When gaseous Al(SH) (name: (sulfanyl)aluminium) is calculated with B2GP-PLYP-D3(BJ)//ωB97X-D3(BJ) (remark: not checked against measurements; more diffuse functions might bind the anion more), the AEA is 0.26 eV and the first VDE of the corresponding monoanion is 0.29 eV. We ran PBEsol ΔSCF on r2SCAN+rVV10 geometries on a surface N atom (bonded to 3 Al, and to Al of the adsorbate; 1.7 Å below the adsorbate-free surface's top heavy atom) beside the adsorbed product of the step N-AlMeCl* + NH3 → N-AlCl(NH2)* + CH4 (earlier: AlMe2Cl monomer binds at N-H and loses Me as CH4) on AlN(10-10) fully covered with Al-NH2 and N-H groups (one NH2 per top Al, one H per top N) (adsorbed at a surface density of 1.08 × 10¹⁴ per cm²) (remark: its lab check passed, but had no case like this; the product may have lower forms) and found that its N 1s core-level binding energy (CLBE, from the surface's pre-adsorption vacuum level, aligned to one measured peak) is 401.17 eV and its nitrogen 1s core-electron binding energy shift (ΔCEBE) from the same level in the substrate is 0.23 eV.